According to harmonic transition-state theory on RPBE//rev-vdW-DF2, the reaction Co(CO)₄* → Co(CO)₃* + CO* on Al/Co-terminated CoAl(110) precovered with 2.2 CH₃CH(CH₂)CH₃ per nm² (periodic surface cell of 0.91 square nanometres) (remark: may be too fast, as any rise to the separated fragments isn't counted) has a log10 of the reaction probability per collision from the gas (300 °C, if the layer doesn't block it) of 0.0. At the r2SCAN+rVV10 level, the reaction O-H* + ZnMe2 → O-ZnMe* + CH4 (first ligand exchange) on hydroxylated α-Al₂O₃(0001), with 15.3 bridging OH per nm² (computational cell spanning 1.37 nm^2) shows a highest occupied level of the slab (before the step, relative to vacuum) of -5.57 eV, a lowest unoccupied level of the slab (before the step, relative to vacuum) of -0.60 eV and a change in the cell's outward dipole (at the transition state, from the surface before the step) of -0.35 e Å. At the level of a mean-field microkinetic model on optB88-vdW//rev-vdW-DF2 (worse than guessing on published processes), thermal ALD of CuAl2 on Al/Cu-terminated θ-CuAl2(101) from Cu(dmap)2, then Al(CH3)3 (doses: 10 Pa for 2 s then 100 Pa for 10 s, with 5 s purges, dmap: 1-dimethylamino-2-propoxide) (remark: this model missed its lab check; the precursor already loosens a ligand as it lands; the model has no sink for the precursor's carbon, so any that stays limits growth; saturation is unsure, as dense layers rebuild the surface; no growth of CuAl2, with solid C favoured; that may be false, as this functional puts deposition too far uphill) shows a net Al growth per cycle (100 °C) of 0.00 atoms/nm² and a net Cu growth per cycle (100 °C) of 0.00 atoms/nm². At the PBEsol on HSE06 geometries level, a substitutional Pt dopant in diamond-cubic Ge [No. 227] (at the measured lattice, charge -1, spin 1/2, about Cs symmetry, nucleus: Ge with 4 Ge at 2.45 Å, 6.26 Å from the atom with the most spin, mean of 2 alike) (remark: not a gapped ground state in this method; sensitive to the k-mesh) shows a net spin on the atom (in its Voronoi cell) of 0.008 electrons. At the r2SCAN+rVV10 on rescaled rev-vdW-DF2 geometries level, Si out-diffusion at the Al-terminated γ-TiAl(110) surface (indices of the four-atom cell, 1.5 Si atoms/nm², from its most stable site 2.15 to 5 Å deep to that up to 2.15 Å deep) (remark: not checked against measurements; the slab may have a lower magnetic state; a whole plane shifted sideways, so it may depend on the slab's size; metastable, as a structure with a displaced host atom lies over 1 eV lower; the saddle leads to a state with a displaced host atom; not the effective barrier, as the route passes a lower minimum that would trap the atom) shows an energy of the saddle point relative to the starting site (without zero-point energy) of 0.12 eV. At the TASK level, a Ga vacancy near the GaN(1-100)/SiO₂ interface (6.2 Å deep in GaN, measured from interface 2, 4-fold coordinated by N) (remark: one site in one model; the defect moves or rebonds away from this site; the same calculation in HSE06 missed its lab check) shows a transition level above valence band of GaN (+3/+2) of 0.16 eV. At the HSE06 hybrid DFT level, carbon substituting for silicon with added fluorine close to the interface of SiO₂ with the (0001) and (000-1) faces of 4H-SiC (0.8 Å from the SiO₂/4H-SiC(0001) Si-face interface (interface 1), on the 4H-SiC side) (remark: one site in one model; includes a wider rearrangement of the stack; not checked against measurements) shows a binding energy (positive if bound) relative to interstitial F 7.3 Å into the 4H-SiC (Fermi level at the VBM of 4H-SiC) of 5.18 eV. According to rev-vdW-DF2, the reaction Rh(acac)3* → Rh(CH₃C(O)CHC(CH₂)O)(acac)2* + H* on Rh(211) precovered with 5.6 O per nm² (1.78 nm² cell, acac: acetylacetonate) (remark: this method missed its lab check on clean surfaces' barriers; any barrier to entering the layer is left out) has an energy of the transition state relative to the gas-phase reactant of -0.94 eV. According to r2SCAN molecular dynamics, the recoil ejection of Si from the surface of clean Si₀.₅Ge₀.₅(100) with the p(2×2) buckled-dimer reconstruction (kick along the outward normal to the Si atom, which has 3 Si-Ge and 1 Si-Si bonds to the surface and lies 1.55 Å below the highest atom, 1.22 nm² cell at 0 K, one trajectory after a recoil of 9.686 eV) has a kinetic energy of the Si along the normal (at 6.72 fs) of 8.65 eV, a kinetic energy of the Si along the normal (at 14.07 fs) of 6.71 eV, a kinetic energy of the Si along the normal (at 20.79 fs) of 5.53 eV, a kinetic energy of the Si along the normal (at 29.3 fs) of 4.80 eV, a kinetic energy of the Si along the normal (at 38.2 fs) of 4.13 eV and a kinetic energy of the Si along the normal (at 49.73 fs) of 3.00 eV. At the HSE06 ΔSCF on r2SCAN+rVV10 geometries level, a surface Zr atom (bonded to 6 O and H, and to C of the adsorbate; 1.3 Å below the adsorbate-free surface's top heavy atom) beside intact adsorbed InMe3 on surface-hydroxylated m-ZrO₂(-111) (4.5 OH_br/nm²) (surface coverage 0.75 nm⁻²) (remark: its lab check passed, but had no case like this; its calibration, in a metal, may not carry over; a bond of the surface opens; less sure for a transition metal in a compound) shows a core-level Zr 3d5/2 binding energy (from the vacuum level of the adsorbate-free surface, calibrated to one measured line) of 186.46 eV. At the r2SCAN meta-GGA level, an O atom (bonded to 2 In, 1 Ga and 1 Zn; 3.23 Å from the defect) at interstitial H (charge +1; as a hydroxyl; nearest metals Zn at 2.5 Å, Zn at 2.6 Å, In at 2.8 Å, In at 2.8 Å and In at 3.2 Å) in amorphous In-Ga-Zn oxide (In:Ga:Zn = 2:1:2) (remark: such values missed their lab check; a learned potential made the glass; includes a lasting rearrangement of the glass) shows a quadrupole coupling C_Q of ¹⁷O of -3.39 MHz and a field-gradient asymmetry η of 0.43. According to harmonic transition-state theory on r2SCAN+rVV10//rev-vdW-DF2, the dissociation of adsorbed SiHCl into adsorbed SiCl and H on Mo/Si-terminated tetragonal MoSi₂(110) (remark: the same calculation in rev-vdW-DF2 missed its lab check on barriers; no saddle was found on the path) has a log10 of the forward rate constant in s⁻¹ (200 °C) of 12.8, a log10 of the forward rate constant in s⁻¹ (300 °C) of 13.1, a log10 of the forward rate constant in s⁻¹ (400 °C) of 13.1 and a log10 of the backward rate constant in s⁻¹ (300 °C, per site at unit coverages) of 13.1.